HfN (No. 194) | r2SCAN | mass density: 13.75 g/cm^3 | atomization energy per atom: 7.49 eV/atom | density of states at the Fermi level: 0.099 per eV per atom [measured: HfN (Fm-3m): density 14 g/cm³ (theoretical density), cohesive energy 371 kcal/mol]
CsDyZnSe3 (Cmcm, #63) | r2SCAN+rVV10 | mass density: 5.59 g/cm^3 | E<sub>hull</sub> (compound itself excluded from the hull): -27 meV atom⁻¹ [measured: density 5.59 g/cm³ (orthorhombic, 153 K, X-ray density)]
CsAu2Bi2 (P21/m) | r2SCAN+rVV10 | formation energy per atom: -0.23 eV/atom
rock-salt ZrB (311) surface | r2SCAN | work function: 2.83 eV [measured: ZrB (Fm-3m): work function 4.5 eV]
RbYTe<sub>2</sub> (0001) surface (No. 194) | r2SCAN+rVV10 | E<sub>surf</sub>: 0.50 J m⁻²
Zr<sub>5</sub>As<sub>2</sub>Te<sub>4</sub> (No. 166) | r2SCAN+D4 | modulus of rigidity (G): 31 GPa | modulus of elasticity: 78 GPa
SrIrO<sub>4</sub> (111) surface (No. 15) | RPBE | RPBE ΔE<sub>ads</sub>(*Cl): 0.26 eV
NpTi<sub>2</sub>O<sub>6</sub> (No. 12) | HSE06 | formation energy per atom: -3.38 eV/atom
AgCuHgSnSe4 (I-4), (101) surface | r2SCAN+rVV10 | E<sub>surf</sub>: 0.44 J m⁻²
NbP (No. 109), interstitial neon | r2SCAN | binding energy of an extra neon atom to the host lattice: -6.07 eV | relaxation volume Ω<sub>rel</sub> of an interstitial neon atom: 13.2 Å^3 | change in the cell's net magnetic moment due to a single neon interstitial: 0.00 μ_B
GaAlS<sub>3</sub> (No. 62) | derived from HSE06, and from the study of self-trapping (r2SCAN, with the carrier's self-interaction removed), with any spin-orbit correction | computed bandgap with any SOC correction, minus the depth of the hole polaron level: 2.90 eV
Ta7Ru6B8 (P6/m) | r2SCAN | cell volume per atom: 11.6 Å^3/atom
MoRu<sub>4</sub>Ga<sub>3</sub> (No. 139) | r2SCAN | mass density: 10.68 g/cm^3 | E<sub>hull</sub> (compound itself excluded from the hull): -22 meV atom⁻¹ | atomization energy per atom: 5.25 eV/atom | density of states at the Fermi level: 0.27 per eV per atom
β-CdP<sub>2</sub> (No. 96) | revTPSS | magnetic moment: 0.00 μ_B/atom
Y<sub>3</sub>Au<sub>7</sub>Si<sub>4</sub> (No. 12) | r2SCAN | formation energy per atom: -0.63 eV/atom
Ni(NO<sub>3</sub>)<sub>2</sub>·2H<sub>2</sub>O (11-1) surface (No. 14) | r2SCAN+U+rVV10 | E<sub>surf</sub>: 0.35 J m⁻²
Sc<sub>2</sub>GeTe<sub>4</sub> (100) surface (No. 12) | r2SCAN+rVV10 | E<sub>surf</sub>: 0.24 J m⁻²
HgBe<sub>2</sub>Se<sub>3</sub> (No. 43) | r2SCAN+rVV10 | formation energy per atom: -0.66 eV/atom
SrPtIn (No. 62), neutral strontium vacancy, strontium chemical potential at its upper limit | r2SCAN | defect formation energy: 2.75 eV
MgAl<sub>2</sub>SiN<sub>4</sub> (010) surface (No. 31) | r2SCAN (remark: on (010), next to Mg and N) | final-state energy for H<sub>2</sub> dissociation onto adjacent sites (r2SCAN): -0.90 eV
Lu<sub>4</sub>HfN<sub>5</sub> (No. 139) | r2SCAN | magnetic moment: 0.00 μ_B/atom
In<sub>7</sub>AlSb<sub>24</sub>S<sub>48</sub> (No. 8) | HSE06+D3 | cell volume per atom: 24.3 Å^3/atom
HfIr<sub>2</sub> (No. 141) | r2SCAN | minimum anti-site pair energy: 2.45 eV
L21 Co<sub>2</sub>CrGa | r2SCAN | largest atomic magnetic moment: 1.65 μ_B | magnetization: 0.79 T | modulus of the electron spin polarization P(E<sub>F</sub>): 66 % | FM stabilisation energy against the most favourable competing order: 5 meV per magnetic atom [measured: saturation moment per atom 0.752 μB (L2_1 Heusler)]